Simulation summary

According to HSE06+SOC, hole transport in MoNiP2 (space group P63/mmc) has a peak relaxation-time-normalized power factor at 900 K of 0.40 ×10¹⁰ W/(m K² s).
According to r²SCAN+SOC, conduction-band electrons in ordered Ba0.75Sr0.25MoO4 (space group P1) has a peak relaxation-time-normalized power factor at 600 K of 8.3 ×10¹⁰ W/(m K² s) and a peak relaxation-time-normalized power factor at 900 K of 9.8 ×10¹⁰ W/(m K² s).
At the r²SCAN+SOC level, holes in ZnH2Se2O8 (space group P21/c) (remark: The holes are so heavy that they may hop rather than move in bands, which the calculation assumes) shows a peak relaxation-time-normalized power factor at 900 K of 17 ×10¹⁰ W/(m K² s).
According to r²SCAN+SOC, holes in ScGaO3 (space group P63/mmc) has a peak relaxation-time-normalized power factor at room temperature of 9.6 ×10¹⁰ W/(m K² s).
According to HSE06+SOC, conduction-band electrons in ordered W0.5Mo0.5Se1.5S0.5 (space group P-6m2) has a peak relaxation-time-normalized power factor at room temperature of 4.2 ×10¹⁰ W/(m K² s), a peak relaxation-time-normalized power factor at 600 K of 12 ×10¹⁰ W/(m K² s) and a peak relaxation-time-normalized power factor at 900 K of 25 ×10¹⁰ W/(m K² s).
According to HSE06+SOC, conduction-band electrons in WMo2Se6 (space group P3m1) has a peak relaxation-time-normalized power factor at room temperature of 21 ×10¹⁰ W/(m K² s), a peak relaxation-time-normalized power factor at 600 K of 44 ×10¹⁰ W/(m K² s) and a peak relaxation-time-normalized power factor at 900 K of 63 ×10¹⁰ W/(m K² s).
According to HSE06+SOC, hole transport in SrZrO3 (space group Cmcm) has a peak relaxation-time-normalized power factor at 900 K of 55 ×10¹⁰ W/(m K² s).
According to r²SCAN+SOC, conduction-band electrons in Ag4P2S7 (space group C2/c) has a peak relaxation-time-normalized power factor at 600 K of 16 ×10¹⁰ W/(m K² s) and a peak relaxation-time-normalized power factor at 900 K of 23 ×10¹⁰ W/(m K² s).
At the HSE06+SOC level, electrons in 27R-SiC (space group R3m) shows a peak thermoelectric power factor per relaxation time at 600 K for a thermopower magnitude of 100 μV/K or more of 17 ×10¹⁰ W/(m K² s) and a peak thermoelectric power factor per relaxation time at 900 K for a thermopower magnitude of 100 μV/K or more of 28 ×10¹⁰ W/(m K² s).
According to HSE06+SOC, hole transport in Ga2TeSe4 (space group I4/m) has a peak thermoelectric power factor per relaxation time at room temperature for a thermopower magnitude of 100 μV/K or more of 14 ×10¹⁰ W/(m K² s).
At the r²SCAN+SOC level, holes in Mg4CdTe5 (space group P3m1) shows a peak relaxation-time-normalized power factor at room temperature of 1.5 ×10¹⁰ W/(m K² s), a peak relaxation-time-normalized power factor at 600 K of 4.8 ×10¹⁰ W/(m K² s) and a peak relaxation-time-normalized power factor at 900 K of 11 ×10¹⁰ W/(m K² s).
At the r²SCAN+SOC level, hole transport in BaSr2S3 (space group P-3m1) shows a peak relaxation-time-normalized power factor at 600 K of 38 ×10¹⁰ W/(m K² s) and a peak relaxation-time-normalized power factor at 900 K of 62 ×10¹⁰ W/(m K² s).
At the HSE06+SOC level, electrons in Ba4BiSbO (space group I4mm) shows a peak relaxation-time-normalized power factor at 600 K of 9.9 ×10¹⁰ W/(m K² s) and a peak relaxation-time-normalized power factor at 900 K of 23 ×10¹⁰ W/(m K² s).
According to r²SCAN+SOC, hole transport in ordered CdTe0.8S0.2 (space group R3m) (remark: The undoped crystal's own electrons and holes change the coefficient by 10 μV/K or more up to 10¹⁸ per cm³ at 600 K and up to 10¹⁹ at 900 K, and the second set's often at heavier doping and lower temperature too. Those values hang on the gap, and on giving electrons and holes the same relaxation time. r2SCAN usually makes a gap too narrow. HSE06 gives these bands a gap of 0.84 eV) has a peak relaxation-time-normalized power factor at room temperature of 2.9 ×10¹⁰ W/(m K² s).
According to HSE06+SOC, holes in CsMnO4 (space group Pnma) (remark: The holes are so heavy that they may hop rather than move in bands, which the calculation assumes) has a peak relaxation-time-normalized power factor at 600 K of 10 ×10¹⁰ W/(m K² s) and a peak relaxation-time-normalized power factor at 900 K of 9.8 ×10¹⁰ W/(m K² s).
According to r²SCAN+SOC, electrons in WMo3Te2Se6 (space group P3m1) (remark: The undoped crystal's own electrons and holes change the coefficient by 10 μV/K or more up to 10¹⁸ per cm³ at 600 K and up to 10¹⁹ at 900 K, and the second set's often at heavier doping and lower temperature too. Those values hang on the gap, and on giving electrons and holes the same relaxation time. r2SCAN usually makes a gap too narrow. HSE06 gives these bands a gap of 0.83 eV) has a peak thermoelectric power factor per relaxation time at room temperature for a thermopower magnitude of 100 μV/K or more of 8.5 ×10¹⁰ W/(m K² s).
According to r²SCAN+SOC, conduction-band electrons in YCo(CN)6 (space group P63/mmc) has a peak relaxation-time-normalized power factor at room temperature of 3.4 ×10¹⁰ W/(m K² s), a peak relaxation-time-normalized power factor at 600 K of 6.2 ×10¹⁰ W/(m K² s) and a peak relaxation-time-normalized power factor at 900 K of 8.6 ×10¹⁰ W/(m K² s).
At the HSE06+SOC level, holes in WS2 (space group P-6m2) shows a peak relaxation-time-normalized power factor at room temperature of 6.4 ×10¹⁰ W/(m K² s), a peak relaxation-time-normalized power factor at 600 K of 18 ×10¹⁰ W/(m K² s) and a peak relaxation-time-normalized power factor at 900 K of 31 ×10¹⁰ W/(m K² s).
At the HSE06+SOC level, hole transport in BaBiAlS4 (space group P21/m) shows a peak relaxation-time-normalized power factor at 600 K of 38 ×10¹⁰ W/(m K² s) and a peak relaxation-time-normalized power factor at 900 K of 46 ×10¹⁰ W/(m K² s).
According to HSE06+SOC, conduction-band electrons in AgMgAlF6 (space group P-31c) has a peak relaxation-time-normalized power factor at 900 K of 16 ×10¹⁰ W/(m K² s).
According to r²SCAN+SOC, conduction-band electrons in ordered In0.25Al0.75Te (space group P63mc) (remark: The undoped crystal's own electrons and holes change the coefficient by 10 μV/K or more up to 10¹⁸ per cm³ at 900 K, and the second set's often at heavier doping and lower temperature too. Those values hang on the gap, and on giving electrons and holes the same relaxation time. r2SCAN usually makes a gap too narrow. HSE06 gives these bands a gap of 1.27 eV) has a peak relaxation-time-normalized power factor at room temperature of 17 ×10¹⁰ W/(m K² s), a peak relaxation-time-normalized power factor at 600 K of 48 ×10¹⁰ W/(m K² s) and a peak relaxation-time-normalized power factor at 900 K of 75 ×10¹⁰ W/(m K² s).
At the HSE06+SOC level, holes in Na2U2SiO8F2 (space group I41/amd) shows a peak thermoelectric power factor per relaxation time at room temperature for a thermopower magnitude of 100 μV/K or more of 9.4 ×10¹⁰ W/(m K² s).
At the r²SCAN+SOC level, conduction-band electrons in ordered Hg0.8Cd0.2S (space group P3m1) (remark: The undoped crystal's own electrons and holes change the coefficient by 10 μV/K or more up to 10¹⁸ per cm³ at 600 K and up to 10¹⁹ at 900 K, and the second set's often at heavier doping and lower temperature too. Those values hang on the gap, and on giving electrons and holes the same relaxation time. r2SCAN usually makes a gap too narrow) shows a peak relaxation-time-normalized power factor at room temperature of 0.58 ×10¹⁰ W/(m K² s), a peak relaxation-time-normalized power factor at 600 K of 1.6 ×10¹⁰ W/(m K² s) and a peak relaxation-time-normalized power factor at 900 K of 3.0 ×10¹⁰ W/(m K² s).
At the HSE06+SOC level, hole transport in Ba2BiScO6 (space group Fm-3m) shows a peak relaxation-time-normalized power factor at room temperature of 34 ×10¹⁰ W/(m K² s), a peak relaxation-time-normalized power factor at 600 K of 63 ×10¹⁰ W/(m K² s) and a peak relaxation-time-normalized power factor at 900 K of 79 ×10¹⁰ W/(m K² s).